Simulation summary

PBE gives NaLaAsI (P4/mmm) (remark: doubtful: the gap is so narrow that the bands may be inverted) an electron effective mass of 0.14 electron masses.

PBEsol gives CdZnW<sub>2</sub>O<sub>8</sub> (P2) (uniaxial strain ∥ [100]: +2.4%, transverse dimensions constant) (remark: doubtful) an electron effective mass of 1.78 electron masses.

PBE gives lithium niobite (LiNbO<sub>2</sub>) (at p = 3 GPa) an electron effective mass of 1.71 electron masses.

SCAN predicts that TiNbNO<sub>3</sub> (P2<sub>1</sub>) (constrained to the ZrNbNO<sub>3</sub> lattice) (remark: doubtful) has an electron effective mass of 1.88 electron masses.